Computed values

Compound, Space group, System, Theory, Remark, Defect formation energy [eV]
ScCu6O8, Fm-3m, "neutral Sc vacancy, 60-atom cell, from the pure elements", PET-OMAD-S (machine-learned potential), -, 10.92
Pt₂YLa₂, P4/mbm, "neutral vacancy on the platinum sublattice (VPt), pure-element reservoirs, 30-atom supercell", r2SCAN+SOC, doubtful: it includes the strain energy of another functional's geometry, 2.68